Simulation summary

- V3Ti2CN4 (P-6m2, no. 187): HSE06 density of electronic states g(E) within roughly 0.2 eV on either side of the Fermi level 0.198 states/eV per atom, electron spin polarization in an energy window around E_F 54.79 %, largest on-site spin moment 0.398 μ_B
- trichromium silicide (Fm-3m, no. 225), constrained to the Co3Si lattice: PBEsol+SOC net spin moment 0.01 Bohr magnetons per atom